Calculated properties

monoclinic Na2WO4 (#15), gap: G0W0; G0W0@r2SCAN; theoretical smallest direct gap from G₀W₀, neglecting the electron–hole interaction: 6.47 eV
trigonal Sc3N2S (#164); r2SCAN; heat of formation: -2.13 eV atom⁻¹
tetragonal Ta2WOs (#123); r2SCAN; heat of formation: -0.32 eV atom⁻¹
tetragonal NaZnP (#129); r2SCAN; ε_elec from r2SCAN: 7.86